Simulation summary

Within PBE+D3(BJ), MgCdTe2 (I-42d) is found to have a V/N of 33.5 Å3/atom.